DFT results

| crystal | space group | system | method | remark | result |
|---|---|---|---|---|---|
| Al2 Ga3 In1 P6 | Cm, no. 8 | - | DFT (PBE) | doubtful | electron effective mass m* 0.37 m₀ |
| Ba3 Ga1 N3 | - | (0001)-oriented film, ~8 Å thick, indexed on the ordered crystal's axes, outermost Ga replaced by Sc | DFT (PBE) | - | IP 2.4 eV |
| violarite (FeNi2S4) | Fd-3m | - | DFT (PBEsol) | - | electronic density of states near the Fermi level (within about 0.4 eV) 0.545 states/eV per atom |
| Ta2VC3 | I4/mmm | neutral C vacancy (next to 5 Ta and 1 V), 30-atom cell | rev-vdW-DF2 | - | electronic density of states near the Fermi level (within about 0.4 eV) 0.458 states/eV per atom |
| Ca1 O8 Ta2 Zr1 | C2, no. 5 | Mo(Ta) (site 2 of 2), substituted fraction x = 1/4 | WC | - | calculated largest eigenvalue gap in the neighborhood of the Fermi level 2.114 eV; calculated gap between the highest occupied and lowest unoccupied levels 0.136 eV |
| Al1 As2 Ga2 P1(100) surface | I4̄m2, no. 119 | film thickness 4.0 Å | PW91 | doubtful: it includes the strain energy of another functional's geometry | surface energy σ 0.5 J/m^2 |
| Cd4 S3 Se3 Zn2 | P3m1, no. 156 | Br(S) (next to 1 Cd and 3 Zn), substituted fraction x = 1/9 | r2SCAN meta-GGA | doubtful | substitution energy E_sub 1.0 eV |
| N1 Ti1 Zr1(100) surface | Pmn2₁, no. 31 | film thickness 7.9 Å | r2SCAN meta-GGA | - | work function φ 3.0 eV |